BeAlAsTe in R3m, no. 160 by r2SCAN -> compression modulus 67 GPa